Computed values

At the r²SCAN level, RhAl in P213 shows an a-axis lattice constant of 4.789 angstrom, a crystallographic density D_x of 7.855 g/cm3, a nearest-neighbor distance averaged over all atoms of 2.506 angstrom and a mean separation ⟨d⟩ between aluminum and its 13 closest neighbors of 2.749 angstrom. As measured, RhAl (Pm-3m) has a density of 8.1 g/cm³ (X-ray). According to HSE06@PBE, a sheet of Ga2SeS in R3m (1 layer) (remark: doubtful) has a valence band maximum below the vacuum level of 6.62 eV. At the WC level, a neutral W-on-Ta antisite (site 2 of 3) in Ta5W3 in P4/mmm (32-atom cell) shows an average DOS within approximately ±0.4 eV of the Fermi level of 0.860 states/eV per atom. According to vdW-DF2, the (112̄0) surface of Mg-Ga compound MgGa in P6̄m2 (t_film = 9.5 Å) (remark: doubtful: it includes the strain energy of another functional's geometry) has a surface energy per unit area of 0.54 J m-2. At the PBEsol level, In₂AlPSb₂ in I4̄m2 shows a ΔE_f of -0.10 eV/atom. According to LDA, a film with its surfaces parallel to the (010) planes of Au-In-Sn compound Au₃In₅Sn (~14 Å slab cut parallel to {110} of the cubic parent structure, with Al occupying the outermost In sites) has an E_vac − E_F of 4.37 eV. At the r²SCAN level, Li_Mn in Mn-Al compound MnAl₆ in Cmcm (on 1 of 4 sublattice sites) shows a substitution energy E_sub of 1.61 eV. At the rMS-RPBEl level, MnPdTe (manganese palladium telluride) in R3m shows an average DOS within approximately ±0.4 eV of the Fermi level of 0.158 states/eV per atom and a largest atomic spin magnetic moment of 4.254 μ_B. According to LDA, Fe3RuAl12 in Amm2 (remark: doubtful: it includes the strain energy of another functional's geometry) has a ΔE_f of -0.41 eV/atom. At the r2SCAN+D3(BJ) level, the (010) surface of In₄AlN₅ (indium aluminum nitride) in Cm (t_film = 3.4 Å) (remark: doubtful: the cells may differ in a second way, such as a distortion that only some of them made, so their differences needn't come from the stated change) shows a valence band maximum below the vacuum level of 5.18 eV. According to LDA, the (100) surface of Y-Ir-Ni compound Y₂IrNi in P2₁/m (t_film = 5.2 Å) has an average DOS within approximately ±0.2 eV of the Fermi level of 0.741 states/eV per atom. According to r2SCAN-L, the Co-Ni-Cu-Al compound CoNi₂CuAl₄ in R3̄m has an average DOS within approximately ±0.4 eV of the Fermi level of 0.383 states/eV per atom.